DFT results

With HSE06-D3(BJ)//r2SCAN+rVV10, we obtain for the etch step (*O)Si(OH)3 + H2O(g) + H2O(g) → *OH + H2O(g) + Si(OH)4(g) (H2O breaking the last Si-O back bond, with a second H2O as the proton's relay; once the site has reacted with 1 H2O) on (0001)-oriented α-quartz (SiO2) with 9.7 × 10¹⁴ geminal surface hydroxyls per cm² (computational cell spanning 1.44 nm² in the surface plane) (remark: not checked against measurements; a better way to the gas may need less) a total desorption energy of the two gaseous products of 2.17 eV.